DFT results

When NaBr3 (P-1, triclinic) is calculated with hybrid DFT (HSE06), the lowest zone-centre optic mode frequency (negative when imaginary) is 21.72 1/cm.

We ran DFT (r2SCAN) on YZn2Ge (P4/mmm) (+0.8% biaxial strain in the (001) plane) and found that its lowest zone-centre optic mode frequency (negative when imaginary) is 50.16 1/cm.

When InGaAsSb (P21/m, monoclinic) (lattice fixed to that of InGaPSb) is calculated with PET-MAD-S 1.6 (machine-learned potential), the lowest zone-centre optic mode frequency (negative when imaginary) is 18.91 1/cm.

When TiNbCu2Si4 (P4mm, tetragonal) is calculated with DFT (PBEsol), the lowest zone-centre optic mode frequency (negative when imaginary) is 143.3 1/cm, the phonon contribution to the basal-plane electrical resistivity at 300 K is 14.23 micro-ohm cm, the phonon-limited resistivity along the c axis at 300 K is 61.07 micro-ohm cm, the electron-phonon coupling strength λ is 0.142 and the electron mean free path at 300 K is 17.35 nm.

We ran DFT (PBEsol) on TaZr2 (Cmmm, orthorhombic) and found that its lowest zone-centre optic mode frequency (negative when imaginary) is -49.91 1/cm.

We ran MACE-MPA-0 (machine-learned potential) on Ti4AgZn (P4/mmm, tetragonal) (remark: doubtful: it relaxed to a cell whose proportions differ from the given one's by over 8%) and found that its lowest zone-centre optic mode frequency (negative when imaginary) is 78.81 1/cm.

When Hf2NbSe2Te4 (P3m1) (+1% uniaxial strain along [11-20]) is calculated with rVV10, the lowest zone-centre optic mode frequency (negative when imaginary) is 18.40 1/cm.

We ran PET-OMat-S (machine-learned potential) on CuCo5 (P-62m, hexagonal) and found that its lowest zone-centre optic mode frequency (negative when imaginary) is 144.1 1/cm.

We ran DFT (r2SCAN) on AuTi2As3 (P-4m2, tetragonal) and found that its lowest zone-centre optic mode frequency (negative when imaginary) is 59.56 1/cm.

When Ti3S3Se2Te (R3) (on the lattice of Hf3S3Se2Te) is calculated with HSE06+D3(BJ), the lowest zone-centre optic mode frequency (negative when imaginary) is 88.89 1/cm.

When ordered KBr0.5Cl0.5 (Cmmm, orthorhombic) is calculated with DFT (r2SCAN), the lowest zone-centre optic mode frequency (negative when imaginary) is 14.20 1/cm, the ⟨ε∞⟩ is 1.890 and the long-wavelength refractive index n∞ averaged over polarisation directions is 1.375.

We ran CHGNet 0.3.0 (machine-learned potential) on Nb2C (P-3m1, trigonal) (-2.4% [0001] uniaxial strain) and found that its lowest zone-centre optic mode frequency (negative when imaginary) is 51.84 1/cm.